Computed values

ωB97X-D3(BJ) gives the gas-phase addition Mo((CH3)3CN)2(N(CH3)2)2 + BH3 → MoH(BH2NC(CH3)3)((CH3)3CN)(N(CH3)2)2 (remark: a species has a lower, rearranged form) a B-H distance (broken bond, in the product) of 2.82 Å, a B-H Mayer bond order (broken bond, in the product) of 0.00, a Mo-H distance (new bond in the product) of 1.71 Å, a Mo-H Mayer bond order (new bond in the product) of 0.89, a B-N distance (new bond in the product) of 1.38 Å and a B-N Mayer bond order (new bond in the product) of 1.33.
ωB97X-D3(BJ) gives gaseous BH(tBu)2 (name: bis(tert-butyl)borane) a B-H distance (center to ligand) of 1.210 Å, a B-C distance (center to ligand) of 1.580 Å, a C-B-C angle of 132 degrees and a C-B-H angle of 114 degrees.